1. CaCuVOF6 in Ima2: r2SCAN enthalpy of formation -2.97 eV per atom
2. Cs2TlNiCl6 in P4/mmm: HSE06 theoretical smallest valence-to-conduction band separation at the same k-point 0.46 eV
3. MgAl2SnO6 in P1: r2SCAN volumetric mass density 4.66 g/cc, E_coh per atom 5.70 eV per atom
4. MnVI4 in Fdd2: r²SCAN+U+rVV10 theoretical smallest valence-to-conduction band separation at the same k-point 2.39 eV
5. In10SnS14 in Pm: HSE06 theoretical electronic band gap 1.59 eV
6. Mo3Mn6InSi2 in Immm, non-spin-polarized: r2SCAN volumetric mass density 8.70 g/cc, E_coh per atom 3.90 eV per atom, DOS at the Fermi level 0.854 per eV per atom
7. YZrCo4 in F-43m, double counting: fixed, bands: pbesol, kelvin: 600: PBEsol+DMFT at 600 K with a fixed double counting, paramagnetic energy gap from paramagnetic DMFT 0.0 eV, effective mass enhancement from dynamical mean-field theory 1.41, γ_DMFT per f.u. 21.1 mJ/(mol K²), largest long-lived local moment of the paramagnet along a single axis from dynamical mean-field theory 0.24 μB, largest DMFT instantaneous on-site magnetic moment (z component) 1.47 μB
8. As2Se3 in Pnma: r²SCAN+D4 magnetization M 0.00 μ_B/atom
9. ZnMn4O5 in I4/m, (130) surface: r²SCAN+U specific surface energy 0.81 J m-2
10. CuVO4 in Imma, non-spin-polarized: r²SCAN+U volumetric mass density 4.54 g/cc
11. LiMgH3 in R3c: r2SCAN shear elastic modulus 35 GPa, Young's modulus of elasticity 83 GPa
12. Sr2Gd2O5 in Pbam: r2SCAN magnetization M 0.00 μ_B/atom
13. Ta2ON2 in Pca21: r2SCAN magnetization M 0.00 μ_B/atom
14. In2VAsSe6 in Imma: r²SCAN+rVV10 average volume per atom 25.3 Å³ per atom
15. K4Ag4BrF15 in Cm: r2SCAN magnetization M 0.00 μ_B/atom
16. cristobalite-type BAsO4 in I-4: r2SCAN enthalpy of formation -1.82 eV per atom